Relaxed structures from a DFT study of Mn at the coincidence interface of Mo(110) with Ti(0001)

They can include metastable forms and reference structures, such as a clean host or a free molecule. Learned potentials proposed many of the starting structures, and made any amorphous part.

A periodic cell (MnMo90Ti56, net moment 1.8 μB), relaxed in r2SCAN with the first 29 atoms held:
147
Lattice="0 7.7175 0 -13.6428 0 0 -0.4604 0.2847 22.5876" pbc="T T T"
Ti -8.291 3.054 19.287
Ti -9.329 5.986 19.28
Ti -10.351 1.197 19.369
Ti -13.25 1.734 19.386
Ti -2.464 1.994 19.376
Ti -5.329 2.305 19.384
Ti -11.328 4.028 19.397
Ti -0.557 4.403 19.378
Ti -3.414 4.654 19.372
Ti -6.286 5.035 19.383
Ti -12.299 6.763 19.404
Ti -1.513 7.059 19.379
Ti -4.371 7.33 19.373
Ti -7.268 7.846 19.357
Mo -0.627 0.633 21.62
Mo -8.83 0.688 21.631
Mo -3.367 0.73 21.611
Mo -9.736 3.237 21.642
Mo -1.538 3.235 21.611
Mo -4.283 3.332 21.618
Mo -13.357 5.752 21.632
Mo -2.453 5.841 21.608
Mo -7.922 5.859 21.638
Mo -5.194 5.923 21.632
Mo -11.559 0.61 21.684
Mo -6.092 0.772 21.662
Mo -12.452 3.169 21.651
Mo -7.003 3.317 21.664
Mo -10.648 5.784 21.671
Mo -4.735 1.707 1.249
Mo -2.007 1.69 1.23
Mo -0.187 4.246 1.238
Mo -2.916 4.271 1.232
Mo -3.827 6.847 1.24
Mo -1.098 6.826 1.233
Mo -12.921 1.672 1.251
Mo -10.178 1.662 1.285
Mo -7.468 1.704 1.296
Mo -11.092 4.232 1.27
Mo -8.37 4.261 1.303
Mo -5.649 4.285 1.259
Mo -12.01 6.811 1.262
Mo -9.272 6.815 1.302
Mo -6.56 6.857 1.275
Mo -11.116 0.397 3.486
Mo -8.372 0.398 3.491
Mo -5.64 0.4 3.488
Mo -2.921 0.403 3.474
Mo -0.202 0.393 3.472
Mo -12.024 2.965 3.478
Mo -9.288 2.972 3.493
Mo -6.547 2.97 3.49
Mo -3.829 2.978 3.477
Mo -1.11 2.969 3.473
Mo -12.934 5.536 3.475
Mo -10.204 5.544 3.489
Mo -7.458 5.541 3.493
Mo -4.733 5.55 3.479
Mo -2.017 5.544 3.47
Mo -12.945 1.681 5.71
Mo -10.207 1.678 5.703
Mo -7.472 1.684 5.72
Mo -4.745 1.686 5.723
Mo -2.026 1.681 5.715
Mo -11.121 4.251 5.706
Mo -8.381 4.254 5.713
Mo -5.654 4.259 5.724
Mo -2.931 4.255 5.719
Mo -0.214 4.251 5.706
Mo -12.036 6.825 5.707
Mo -9.293 6.826 5.709
Mo -6.559 6.83 5.718
Mo -3.838 6.828 5.722
Mo -1.119 6.824 5.713
Mo -11.121 0.385 7.911
Mo -8.39 0.407 7.916
Mo -0.217 0.38 7.933
Mo -12.036 2.95 7.91
Mo -9.306 2.972 7.922
Mo -6.573 2.98 7.948
Mo -1.12 2.954 7.945
Mo -12.943 5.521 7.927
Mo -10.215 5.536 7.91
Mo -7.487 5.553 7.939
Mo -5.667 0.405 7.955
Mo -2.94 0.391 7.955
Mo -3.85 2.97 7.957
Mo -4.759 5.547 7.959
Mo -2.03 5.53 7.952
Mo -12.935 1.62 10.131
Mo -10.218 1.661 10.118
Mo -13.843 4.202 10.145
Mo -11.119 4.224 10.129
Mo -8.407 4.283 10.121
Mo -12.047 6.774 10.101
Mo -9.328 6.823 10.117
Mo -7.513 1.732 10.155
Mo -4.774 1.712 10.162
Mo -2.035 1.66 10.157
Mo -5.69 4.3 10.163
Mo -2.943 4.253 10.163
Mo -3.862 6.838 10.167
Mo -1.122 6.787 10.152
Mo -6.612 6.878 10.159
Mn -10.306 5.468 12.241
Ti -12.011 2.68 12.337
Ti -11.084 7.767 12.347
Ti -13.815 0.249 12.386
Ti -2.944 0.383 12.399
Ti -5.722 0.52 12.398
Ti -8.499 0.635 12.399
Ti -1.088 2.858 12.392
Ti -3.859 3.017 12.395
Ti -6.639 3.144 12.425
Ti -9.412 3.249 12.412
Ti -12.813 5.362 12.368
Ti -1.995 5.487 12.414
Ti -4.816 5.631 12.41
Ti -7.708 5.716 12.383
Ti -9.417 6.101 14.576
Ti -13.182 1.647 14.746
Ti -2.425 1.999 14.732
Ti -5.28 2.382 14.749
Ti -11.245 3.948 14.685
Ti -0.483 4.342 14.725
Ti -3.396 4.674 14.744
Ti -6.279 5.125 14.74
Ti -12.248 6.682 14.706
Ti -1.464 7.039 14.737
Ti -4.347 7.378 14.749
Ti -7.25 0.2 14.79
Ti -10.247 1.228 14.801
Ti -8.191 3.092 14.911
Ti -1.896 5.385 17.046
Ti -7.652 6.169 17.021
Ti -10.699 7.021 17.032
Ti -2.864 0.364 17.052
Ti -5.728 0.75 17.056
Ti -8.623 1.239 17.085
Ti -11.673 2.157 17.07
Ti -0.942 2.668 17.05
Ti -3.809 3.049 17.061
Ti -6.595 3.483 17.08
Ti -9.72 4.157 17.053
Ti -12.627 4.909 17.067
Ti -4.783 5.771 17.051
Ti -13.602 7.655 17.065

A periodic cell (MnMo89Ti56, net moment 2.1 μB), relaxed in r2SCAN with the first 29 atoms held:
146
Lattice="0 7.7175 0 -13.6428 0 0 -0.4604 0.2847 22.5876" pbc="T T T"
Ti -8.291 3.054 19.287
Ti -9.329 5.986 19.28
Ti -10.351 1.197 19.369
Ti -13.25 1.734 19.386
Ti -2.464 1.994 19.376
Ti -5.329 2.305 19.384
Ti -11.328 4.028 19.397
Ti -0.557 4.403 19.378
Ti -3.414 4.654 19.372
Ti -6.286 5.035 19.383
Ti -12.299 6.763 19.404
Ti -1.513 7.059 19.379
Ti -4.371 7.33 19.373
Ti -7.268 7.846 19.357
Mo -0.627 0.633 21.62
Mo -8.83 0.688 21.631
Mo -3.367 0.73 21.611
Mo -9.736 3.237 21.642
Mo -1.538 3.235 21.611
Mo -4.283 3.332 21.618
Mo -13.357 5.752 21.632
Mo -2.453 5.841 21.608
Mo -7.922 5.859 21.638
Mo -5.194 5.923 21.632
Mo -11.559 0.61 21.684
Mo -6.092 0.772 21.662
Mo -12.452 3.169 21.651
Mo -7.003 3.317 21.664
Mo -10.648 5.784 21.671
Mo -1.996 1.689 1.235
Mo -0.176 4.246 1.241
Mo -2.904 4.269 1.232
Mo -3.814 6.846 1.242
Mo -1.085 6.825 1.236
Mo -12.91 1.671 1.254
Mo -10.166 1.66 1.285
Mo -7.456 1.703 1.298
Mo -4.724 1.705 1.251
Mo -11.08 4.231 1.271
Mo -8.359 4.26 1.305
Mo -5.638 4.284 1.259
Mo -11.999 6.811 1.263
Mo -9.26 6.815 1.303
Mo -6.55 6.857 1.275
Mo -11.093 0.394 3.492
Mo -8.352 0.398 3.496
Mo -5.617 0.4 3.488
Mo -2.896 0.402 3.476
Mo -0.179 0.39 3.479
Mo -12.002 2.962 3.482
Mo -9.269 2.972 3.497
Mo -6.526 2.97 3.493
Mo -3.805 2.978 3.483
Mo -1.087 2.968 3.478
Mo -12.91 5.531 3.481
Mo -10.185 5.543 3.492
Mo -7.437 5.54 3.497
Mo -4.71 5.549 3.48
Mo -1.993 5.544 3.477
Mo -12.912 1.678 5.718
Mo -10.178 1.681 5.714
Mo -7.437 1.682 5.715
Mo -4.708 1.683 5.719
Mo -1.99 1.675 5.722
Mo -11.086 4.248 5.723
Mo -0.176 4.246 5.719
Mo -8.353 4.253 5.708
Mo -5.621 4.259 5.725
Mo -2.895 4.252 5.723
Mo -12.004 6.825 5.715
Mo -9.263 6.822 5.71
Mo -6.528 6.828 5.722
Mo -3.807 6.829 5.729
Mo -1.083 6.817 5.72
Mo -11.075 0.37 7.913
Mo -8.37 0.403 7.914
Mo -11.98 2.938 7.933
Mo -9.24 2.958 7.937
Mo -6.523 3.002 7.911
Mo -12.894 5.512 7.945
Mo -10.17 5.527 7.905
Mo -7.455 5.559 7.934
Mo -5.643 0.424 7.963
Mo -2.893 0.39 7.96
Mo -0.165 0.374 7.951
Mo -3.804 2.971 7.962
Mo -1.076 2.951 7.96
Mo -1.985 5.529 7.965
Mo -4.71 5.552 7.959
Mo -12.905 1.597 10.132
Mn -7.398 1.73 10.096
Mo -4.703 1.73 10.148
Mo -11.07 4.226 10.148
Mo -8.357 4.296 10.135
Mo -5.661 4.295 10.149
Mo -11.995 6.76 10.119
Mo -9.239 6.87 10.148
Mo -6.531 6.887 10.119
Mo -1.984 1.638 10.175
Mo -10.182 1.679 10.164
Mo -13.802 4.163 10.156
Mo -2.9 4.247 10.175
Mo -3.822 6.841 10.168
Mo -1.074 6.76 10.168
Ti -5.777 0.65 12.343
Ti -2.913 0.377 12.414
Ti -8.681 1.279 12.387
Ti -11.741 2.293 12.431
Ti -0.993 2.769 12.418
Ti -3.857 3.033 12.4
Ti -6.733 3.364 12.387
Ti -12.721 5.079 12.408
Ti -1.953 5.439 12.412
Ti -4.812 5.697 12.409
Ti -7.69 6.108 12.388
Ti -13.679 7.795 12.409
Ti -9.724 4.203 12.53
Ti -10.728 7.128 12.48
Ti -7.349 0.301 14.673
Ti -10.361 1.118 14.734
Ti -13.255 1.604 14.743
Ti -2.487 2.024 14.735
Ti -5.392 2.461 14.692
Ti -8.315 3.113 14.719
Ti -0.568 4.332 14.737
Ti -3.459 4.727 14.728
Ti -6.381 5.22 14.692
Ti -9.337 6.008 14.737
Ti -12.317 6.601 14.743
Ti -1.528 7.038 14.729
Ti -4.435 7.452 14.714
Ti -11.384 3.864 14.753
Ti -2.892 0.371 17.048
Ti -5.766 0.794 17.032
Ti -6.688 3.519 17.036
Ti -4.808 5.785 17.048
Ti -7.642 6.26 17.045
Ti -8.659 1.298 17.055
Ti -11.681 2.131 17.089
Ti -0.958 2.669 17.058
Ti -3.854 3.07 17.051
Ti -9.695 4.151 17.053
Ti -12.65 4.912 17.094
Ti -1.926 5.385 17.051
Ti -10.721 7.032 17.072
Ti -13.635 7.652 17.076

A periodic cell (MnMo89Ti56, net moment 2 μB), relaxed in r2SCAN with the first 29 atoms held:
146
Lattice="0 7.7175 0 -13.6428 0 0 -0.4604 0.2847 22.5876" pbc="T T T"
Ti -8.291 3.054 19.287
Ti -9.329 5.986 19.28
Ti -10.351 1.197 19.369
Ti -13.25 1.734 19.386
Ti -2.464 1.994 19.376
Ti -5.329 2.305 19.384
Ti -11.328 4.028 19.397
Ti -0.557 4.403 19.378
Ti -3.414 4.654 19.372
Ti -6.286 5.035 19.383
Ti -12.299 6.763 19.404
Ti -1.513 7.059 19.379
Ti -4.371 7.33 19.373
Ti -7.268 7.846 19.357
Mo -0.627 0.633 21.62
Mo -8.83 0.688 21.631
Mo -3.367 0.73 21.611
Mo -9.736 3.237 21.642
Mo -1.538 3.235 21.611
Mo -4.283 3.332 21.618
Mo -13.357 5.752 21.632
Mo -2.453 5.841 21.608
Mo -7.922 5.859 21.638
Mo -5.194 5.923 21.632
Mo -11.559 0.61 21.684
Mo -6.092 0.772 21.662
Mo -12.452 3.169 21.651
Mo -7.003 3.317 21.664
Mo -10.648 5.784 21.671
Mo -1.996 1.695 1.233
Mo -2.907 4.275 1.235
Mo -0.176 4.252 1.242
Mo -1.088 6.831 1.236
Mo -3.814 6.852 1.24
Mo -12.912 1.678 1.251
Mo -10.166 1.668 1.287
Mo -7.458 1.711 1.296
Mo -4.726 1.711 1.253
Mo -11.081 4.238 1.27
Mo -8.36 4.268 1.306
Mo -5.639 4.29 1.26
Mo -11.999 6.817 1.264
Mo -9.26 6.822 1.302
Mo -6.55 6.864 1.278
Mo -11.097 0.406 3.487
Mo -8.354 0.409 3.497
Mo -5.619 0.413 3.486
Mo -2.902 0.414 3.479
Mo -0.18 0.402 3.478
Mo -12.003 2.974 3.484
Mo -9.27 2.985 3.497
Mo -6.527 2.982 3.494
Mo -3.806 2.989 3.479
Mo -1.09 2.979 3.477
Mo -12.914 5.544 3.477
Mo -10.185 5.556 3.495
Mo -7.439 5.554 3.495
Mo -4.715 5.561 3.486
Mo -1.995 5.555 3.477
Mo -12.917 1.698 5.713
Mo -10.18 1.696 5.71
Mo -7.441 1.699 5.72
Mo -4.719 1.705 5.731
Mo -1.993 1.693 5.72
Mo -11.095 4.273 5.714
Mo -8.351 4.271 5.713
Mo -5.621 4.276 5.722
Mo -2.9 4.268 5.723
Mo -0.18 4.267 5.718
Mo -12.002 6.84 5.72
Mo -9.269 6.843 5.708
Mo -6.534 6.85 5.725
Mo -3.805 6.845 5.724
Mo -1.087 6.836 5.719
Mo -11.082 0.4 7.904
Mo -8.372 0.438 7.927
Mo -0.169 0.394 7.947
Mo -11.988 2.962 7.921
Mo -9.282 2.998 7.909
Mo -12.896 5.534 7.939
Mo -10.153 5.547 7.931
Mo -7.442 5.601 7.912
Mo -5.625 0.433 7.956
Mo -2.898 0.411 7.966
Mo -6.559 3.025 7.958
Mo -3.806 2.99 7.96
Mo -1.08 2.972 7.955
Mo -1.989 5.549 7.964
Mo -4.718 5.572 7.961
Mo -12.91 1.627 10.118
Mo -7.439 1.77 10.108
Mo -13.811 4.193 10.148
Mn -8.325 4.33 10.107
Mo -5.62 4.348 10.142
Mo -11.989 6.812 10.129
Mo -9.274 6.902 10.143
Mo -6.573 6.908 10.142
Mo -10.151 1.746 10.155
Mo -4.738 1.743 10.163
Mo -1.991 1.659 10.171
Mo -11.1 4.268 10.157
Mo -2.9 4.257 10.176
Mo -1.073 6.773 10.165
Mo -3.817 6.866 10.174
Ti -6.716 3.32 12.335
Ti -2.892 0.379 12.41
Ti -5.75 0.643 12.409
Ti -8.638 1.125 12.41
Ti -11.713 2.208 12.44
Ti -0.982 2.754 12.412
Ti -3.851 3.03 12.411
Ti -9.642 4.046 12.43
Ti -12.7 5.032 12.418
Ti -1.937 5.436 12.417
Ti -4.8 5.687 12.402
Ti -7.682 6.06 12.397
Ti -13.663 7.777 12.403
Ti -10.693 6.981 12.512
Ti -7.335 0.232 14.702
Ti -10.332 1.062 14.725
Ti -13.248 1.588 14.741
Ti -2.48 2.005 14.731
Ti -5.387 2.443 14.703
Ti -8.296 3.053 14.684
Ti -11.341 3.84 14.731
Ti -0.555 4.308 14.738
Ti -3.439 4.71 14.738
Ti -6.361 5.174 14.691
Ti -9.305 5.909 14.732
Ti -12.327 6.577 14.75
Ti -1.515 7.026 14.73
Ti -4.409 7.425 14.725
Ti -5.754 0.778 17.044
Ti -6.69 3.502 17.033
Ti -9.681 4.118 17.045
Ti -1.912 5.376 17.049
Ti -4.804 5.771 17.047
Ti -2.882 0.358 17.05
Ti -8.653 1.287 17.062
Ti -11.673 2.109 17.083
Ti -0.953 2.655 17.058
Ti -3.848 3.058 17.051
Ti -12.633 4.889 17.089
Ti -7.639 6.236 17.052
Ti -10.705 7.004 17.065
Ti -13.626 7.639 17.079

A periodic cell (MnMo89Ti56, net moment 1.9 μB), relaxed in r2SCAN with the first 29 atoms held:
146
Lattice="0 7.7175 0 -13.6428 0 0 -0.4604 0.2847 22.5876" pbc="T T T"
Ti -8.291 3.054 19.287
Ti -9.329 5.986 19.28
Ti -10.351 1.197 19.369
Ti -13.25 1.734 19.386
Ti -2.464 1.994 19.376
Ti -5.329 2.305 19.384
Ti -11.328 4.028 19.397
Ti -0.557 4.403 19.378
Ti -3.414 4.654 19.372
Ti -6.286 5.035 19.383
Ti -12.299 6.763 19.404
Ti -1.513 7.059 19.379
Ti -4.371 7.33 19.373
Ti -7.268 7.846 19.357
Mo -0.627 0.633 21.62
Mo -8.83 0.688 21.631
Mo -3.367 0.73 21.611
Mo -9.736 3.237 21.642
Mo -1.538 3.235 21.611
Mo -4.283 3.332 21.618
Mo -13.357 5.752 21.632
Mo -2.453 5.841 21.608
Mo -7.922 5.859 21.638
Mo -5.194 5.923 21.632
Mo -11.559 0.61 21.684
Mo -6.092 0.772 21.662
Mo -12.452 3.169 21.651
Mo -7.003 3.317 21.664
Mo -10.648 5.784 21.671
Mo -4.725 1.715 1.25
Mo -1.998 1.699 1.233
Mo -2.907 4.279 1.233
Mo -0.178 4.256 1.239
Mo -1.087 6.835 1.236
Mo -3.816 6.856 1.243
Mo -12.911 1.681 1.252
Mo -10.166 1.672 1.285
Mo -7.457 1.715 1.298
Mo -11.081 4.242 1.271
Mo -8.36 4.273 1.304
Mo -5.64 4.294 1.261
Mo -11.999 6.821 1.263
Mo -9.261 6.827 1.303
Mo -6.55 6.867 1.278
Mo -11.097 0.414 3.49
Mo -8.356 0.418 3.495
Mo -5.622 0.419 3.492
Mo -2.903 0.421 3.478
Mo -0.183 0.41 3.475
Mo -12.006 2.981 3.48
Mo -9.271 2.992 3.497
Mo -6.527 2.99 3.491
Mo -3.81 2.996 3.481
Mo -1.09 2.985 3.476
Mo -12.914 5.552 3.479
Mo -10.185 5.564 3.496
Mo -7.44 5.561 3.495
Mo -4.714 5.567 3.483
Mo -1.997 5.561 3.476
Mo -12.914 1.706 5.717
Mo -10.183 1.709 5.709
Mo -7.445 1.712 5.719
Mo -4.714 1.713 5.726
Mo -1.995 1.703 5.72
Mo -11.096 4.282 5.708
Mo -8.353 4.279 5.715
Mo -5.63 4.291 5.732
Mo -2.902 4.278 5.721
Mo -0.183 4.28 5.714
Mo -1.088 6.848 5.719
Mo -12.009 6.856 5.712
Mo -9.265 6.852 5.711
Mo -6.534 6.859 5.723
Mo -3.807 6.853 5.724
Mo -11.063 0.406 7.926
Mo -0.169 0.408 7.943
Mo -8.36 0.468 7.911
Mo -11.992 2.98 7.912
Mo -9.284 3.02 7.913
Mo -6.538 3.022 7.947
Mo -12.9 5.545 7.934
Mo -10.187 5.577 7.905
Mo -5.628 0.445 7.955
Mo -2.9 0.421 7.967
Mo -3.809 3.003 7.966
Mo -1.083 2.984 7.952
Mo -7.474 5.615 7.951
Mo -4.718 5.582 7.958
Mo -1.99 5.56 7.962
Mo -12.908 1.661 10.113
Mo -7.474 1.78 10.122
Mo -13.812 4.203 10.138
Mo -8.345 4.342 10.106
Mo -12.018 6.835 10.136
Mn -9.254 6.908 10.128
Mo -6.533 6.952 10.131
Mo -1.989 1.662 10.171
Mo -10.185 1.773 10.152
Mo -4.731 1.761 10.169
Mo -11.06 4.317 10.158
Mo -2.905 4.271 10.173
Mo -5.653 4.354 10.155
Mo -1.077 6.788 10.162
Mo -3.815 6.87 10.175
Ti -7.669 6.022 12.33
Ti -2.883 0.379 12.414
Ti -5.747 0.633 12.4
Ti -8.641 1.104 12.417
Ti -0.968 2.746 12.408
Ti -3.834 3.031 12.409
Ti -6.693 3.322 12.403
Ti -12.682 4.999 12.414
Ti -1.933 5.427 12.414
Ti -4.799 5.685 12.412
Ti -13.655 7.75 12.411
Ti -11.697 2.117 12.456
Ti -9.617 3.945 12.473
Ti -10.653 6.901 12.457
Ti -7.326 0.199 14.697
Ti -10.316 1.01 14.722
Ti -13.254 1.572 14.748
Ti -2.468 2 14.733
Ti -5.363 2.424 14.713
Ti -8.276 3.001 14.72
Ti -11.334 3.807 14.719
Ti -0.549 4.298 14.735
Ti -3.44 4.695 14.734
Ti -6.365 5.169 14.694
Ti -9.284 5.878 14.697
Ti -12.304 6.561 14.743
Ti -1.508 7.012 14.731
Ti -4.394 7.414 14.733
Ti -2.874 0.353 17.05
Ti -5.754 0.768 17.041
Ti -6.677 3.494 17.045
Ti -9.68 4.115 17.049
Ti -1.91 5.366 17.049
Ti -4.8 5.763 17.047
Ti -7.641 6.226 17.05
Ti -8.649 1.267 17.068
Ti -11.661 2.093 17.08
Ti -0.947 2.647 17.06
Ti -3.84 3.048 17.056
Ti -12.629 4.874 17.085
Ti -10.696 6.983 17.059
Ti -13.617 7.625 17.078

A periodic cell (MnMo89Ti56, net moment 2.4 μB), relaxed in r2SCAN with the first 29 atoms held:
146
Lattice="0 7.7175 0 -13.6428 0 0 -0.4604 0.2847 22.5876" pbc="T T T"
Ti -8.291 3.054 19.287
Ti -9.329 5.986 19.28
Ti -10.351 1.197 19.369
Ti -13.25 1.734 19.386
Ti -2.464 1.994 19.376
Ti -5.329 2.305 19.384
Ti -11.328 4.028 19.397
Ti -0.557 4.403 19.378
Ti -3.414 4.654 19.372
Ti -6.286 5.035 19.383
Ti -12.299 6.763 19.404
Ti -1.513 7.059 19.379
Ti -4.371 7.33 19.373
Ti -7.268 7.846 19.357
Mo -0.627 0.633 21.62
Mo -8.83 0.688 21.631
Mo -3.367 0.73 21.611
Mo -9.736 3.237 21.642
Mo -1.538 3.235 21.611
Mo -4.283 3.332 21.618
Mo -13.357 5.752 21.632
Mo -2.453 5.841 21.608
Mo -7.922 5.859 21.638
Mo -5.194 5.923 21.632
Mo -11.559 0.61 21.684
Mo -6.092 0.772 21.662
Mo -12.452 3.169 21.651
Mo -7.003 3.317 21.664
Mo -10.648 5.784 21.671
Mo -1.998 1.699 1.233
Mo -2.908 4.28 1.234
Mo -0.178 4.255 1.238
Mo -1.089 6.835 1.235
Mo -3.818 6.857 1.239
Mo -12.913 1.682 1.252
Mo -10.168 1.674 1.285
Mo -7.459 1.716 1.299
Mo -4.727 1.716 1.253
Mo -11.083 4.243 1.271
Mo -8.361 4.273 1.304
Mo -5.641 4.295 1.26
Mo -12.001 6.822 1.263
Mo -9.263 6.828 1.302
Mo -6.552 6.868 1.279
Mo -11.1 0.415 3.49
Mo -8.36 0.419 3.494
Mo -5.624 0.418 3.491
Mo -2.905 0.42 3.48
Mo -0.185 0.41 3.478
Mo -12.01 2.983 3.484
Mo -9.276 2.994 3.498
Mo -6.532 2.99 3.495
Mo -3.814 2.997 3.478
Mo -1.095 2.987 3.475
Mo -12.919 5.554 3.482
Mo -10.188 5.564 3.492
Mo -7.445 5.562 3.496
Mo -4.717 5.567 3.485
Mo -2.001 5.561 3.473
Mo -12.925 1.709 5.71
Mo -10.187 1.706 5.714
Mo -7.449 1.714 5.72
Mo -4.717 1.715 5.725
Mo -2.002 1.708 5.716
Mo -11.102 4.283 5.71
Mo -8.36 4.282 5.713
Mo -5.629 4.291 5.725
Mo -2.899 4.278 5.729
Mo -0.188 4.282 5.716
Mo -12.01 6.853 5.706
Mo -9.278 6.856 5.72
Mo -6.54 6.863 5.724
Mo -3.81 6.856 5.724
Mo -1.092 6.85 5.719
Mo -11.121 0.435 7.934
Mo -0.186 0.39 7.916
Mo -8.381 0.457 7.929
Mo -11.991 2.991 7.915
Mo -9.288 3.023 7.912
Mo -6.544 3.019 7.942
Mo -12.904 5.552 7.938
Mo -10.192 5.583 7.904
Mo -7.461 5.6 7.936
Mo -5.632 0.443 7.955
Mo -2.903 0.422 7.964
Mo -3.814 3.005 7.96
Mo -1.066 2.968 7.97
Mo -4.723 5.584 7.962
Mo -1.998 5.559 7.964
Mn -12.952 1.667 10.113
Mo -7.449 1.802 10.118
Mo -13.826 4.23 10.131
Mo -8.356 4.356 10.105
Mo -11.991 6.817 10.145
Mo -9.276 6.89 10.137
Mo -6.555 6.954 10.144
Mo -10.165 1.722 10.165
Mo -2.01 1.671 10.157
Mo -4.734 1.766 10.167
Mo -11.108 4.251 10.155
Mo -2.896 4.281 10.171
Mo -5.643 4.36 10.157
Mo -1.055 6.823 10.161
Mo -3.818 6.877 10.176
Ti -2.867 0.386 12.407
Ti -5.736 0.639 12.408
Ti -8.631 1.091 12.405
Ti -11.669 2.088 12.416
Ti -0.935 2.742 12.359
Ti -3.814 3.043 12.409
Ti -6.683 3.318 12.393
Ti -12.682 4.976 12.42
Ti -1.923 5.427 12.416
Ti -4.783 5.692 12.41
Ti -7.649 6.026 12.389
Ti -13.626 7.727 12.414
Ti -9.619 3.966 12.468
Ti -10.649 6.888 12.524
Ti -7.319 0.208 14.702
Ti -10.31 1.024 14.73
Ti -13.232 1.57 14.718
Ti -2.448 2.003 14.72
Ti -5.349 2.425 14.714
Ti -8.263 3.009 14.715
Ti -11.329 3.797 14.716
Ti -0.55 4.29 14.73
Ti -3.43 4.702 14.741
Ti -6.34 5.167 14.704
Ti -9.271 5.868 14.736
Ti -12.305 6.547 14.749
Ti -1.498 7.013 14.731
Ti -4.388 7.415 14.729
Ti -2.872 0.354 17.047
Ti -5.748 0.767 17.043
Ti -0.941 2.641 17.048
Ti -6.673 3.492 17.043
Ti -9.678 4.101 17.047
Ti -1.901 5.367 17.048
Ti -8.642 1.266 17.067
Ti -11.669 2.093 17.078
Ti -3.831 3.048 17.052
Ti -12.624 4.872 17.085
Ti -4.792 5.763 17.051
Ti -7.631 6.223 17.058
Ti -10.696 6.984 17.065
Ti -13.612 7.629 17.075

A periodic cell (MnMo89Ti56, net moment 2.1 μB), relaxed in r2SCAN with the first 29 atoms held:
146
Lattice="0 7.7175 0 -13.6428 0 0 -0.4604 0.2847 22.5876" pbc="T T T"
Ti -8.291 3.054 19.287
Ti -9.329 5.986 19.28
Ti -10.351 1.197 19.369
Ti -13.25 1.734 19.386
Ti -2.464 1.994 19.376
Ti -5.329 2.305 19.384
Ti -11.328 4.028 19.397
Ti -0.557 4.403 19.378
Ti -3.414 4.654 19.372
Ti -6.286 5.035 19.383
Ti -12.299 6.763 19.404
Ti -1.513 7.059 19.379
Ti -4.371 7.33 19.373
Ti -7.268 7.846 19.357
Mo -0.627 0.633 21.62
Mo -8.83 0.688 21.631
Mo -3.367 0.73 21.611
Mo -9.736 3.237 21.642
Mo -1.538 3.235 21.611
Mo -4.283 3.332 21.618
Mo -13.357 5.752 21.632
Mo -2.453 5.841 21.608
Mo -7.922 5.859 21.638
Mo -5.194 5.923 21.632
Mo -11.559 0.61 21.684
Mo -6.092 0.772 21.662
Mo -12.452 3.169 21.651
Mo -7.003 3.317 21.664
Mo -10.648 5.784 21.671
Mo -1.992 1.683 1.232
Mo -0.174 4.24 1.241
Mo -2.904 4.263 1.234
Mo -3.813 6.84 1.241
Mo -1.085 6.819 1.237
Mo -12.91 1.665 1.254
Mo -10.165 1.654 1.286
Mo -7.455 1.696 1.296
Mo -4.723 1.699 1.251
Mo -11.081 4.225 1.269
Mo -8.358 4.254 1.306
Mo -5.637 4.278 1.256
Mo -11.997 6.804 1.266
Mo -9.26 6.808 1.301
Mo -6.548 6.849 1.276
Mo -11.092 0.381 3.489
Mo -8.351 0.385 3.495
Mo -5.615 0.387 3.487
Mo -2.896 0.39 3.48
Mo -0.175 0.38 3.48
Mo -11.998 2.949 3.484
Mo -9.269 2.959 3.494
Mo -6.523 2.956 3.493
Mo -3.801 2.967 3.477
Mo -1.084 2.956 3.478
Mo -12.909 5.52 3.481
Mo -10.181 5.531 3.498
Mo -7.435 5.528 3.494
Mo -4.708 5.536 3.481
Mo -1.987 5.532 3.474
Mo -12.907 1.658 5.72
Mo -10.168 1.658 5.723
Mo -7.439 1.665 5.71
Mo -4.707 1.668 5.723
Mo -1.985 1.66 5.721
Mo -11.089 4.234 5.716
Mo -8.346 4.232 5.71
Mo -5.614 4.238 5.722
Mo -2.896 4.237 5.727
Mo -0.171 4.227 5.719
Mo -12 6.807 5.718
Mo -9.26 6.807 5.712
Mo -6.524 6.812 5.717
Mo -3.795 6.807 5.716
Mo -1.08 6.8 5.721
Mo -11.064 0.344 7.923
Mo -8.327 0.369 7.944
Mo -5.607 0.402 7.912
Mo -11.976 2.914 7.94
Mo -9.258 2.941 7.907
Mo -6.535 2.96 7.936
Mo -12.892 5.493 7.947
Mo -10.162 5.499 7.906
Mo -7.455 5.526 7.918
Mo -2.89 0.371 7.962
Mo -0.163 0.354 7.954
Mo -1.071 2.93 7.962
Mo -3.796 2.952 7.961
Mo -4.727 5.542 7.967
Mo -1.978 5.507 7.959
Mo -12.891 1.561 10.141
Mo -7.438 1.698 10.125
Mo -11.076 4.182 10.132
Mo -8.323 4.277 10.135
Mo -5.618 4.28 10.127
Mo -11.997 6.726 10.12
Mn -6.479 6.844 10.097
Mo -10.152 1.639 10.162
Mo -1.984 1.627 10.174
Mo -4.746 1.678 10.155
Mo -13.8 4.146 10.162
Mo -2.904 4.221 10.171
Mo -1.067 6.737 10.171
Mo -9.263 6.805 10.164
Mo -3.786 6.828 10.154
Ti -2.917 0.376 12.402
Ti -5.79 0.684 12.388
Ti -11.768 2.35 12.422
Ti -1.009 2.772 12.413
Ti -3.873 3.036 12.406
Ti -6.737 3.398 12.376
Ti -12.73 5.1 12.408
Ti -1.97 5.436 12.416
Ti -4.836 5.706 12.352
Ti -7.731 6.247 12.365
Ti -13.691 7.808 12.417
Ti -8.761 1.426 12.514
Ti -9.737 4.312 12.508
Ti -10.768 7.225 12.457
Ti -7.353 0.345 14.701
Ti -13.268 1.625 14.742
Ti -2.505 2.036 14.725
Ti -5.415 2.497 14.692
Ti -8.344 3.204 14.732
Ti -11.376 3.882 14.747
Ti -0.576 4.341 14.733
Ti -3.481 4.749 14.719
Ti -6.394 5.274 14.665
Ti -9.374 6.068 14.735
Ti -12.32 6.613 14.746
Ti -1.535 7.052 14.735
Ti -4.439 7.468 14.703
Ti -10.413 1.137 14.758
Ti -2.898 0.381 17.048
Ti -5.764 0.807 17.04
Ti -6.689 3.541 17.032
Ti -1.933 5.395 17.05
Ti -4.818 5.8 17.036
Ti -7.652 6.269 17.036
Ti -8.669 1.319 17.064
Ti -11.694 2.152 17.096
Ti -0.969 2.677 17.058
Ti -3.859 3.081 17.051
Ti -9.712 4.181 17.06
Ti -12.659 4.921 17.092
Ti -10.728 7.051 17.078
Ti -13.639 7.664 17.076
